DFT results

## 4H-SiC, Hf-on-C substitution (Hf_C), 4H, 1×10²⁰ cm⁻³ of neutral Hf_C(h), relaxed off-center, Hf_i–V_C-like, isotropic average
PBEsol (partly with r2SCAN force constants) + T-matrix and Boltzmann transport results
remark: the same calculation in r2SCAN missed its lab check; from a small supercell, whose images affect the defect strongly; rough, as it relaxed to another structure than r2SCAN's; that move may be an artifact of one k-point; rough, as its distortion may be an artifact of one k-point
reduction of the lattice thermal conductivity at 300 K: 82 %
added thermal resistivity at 300 K: 11 m K/kW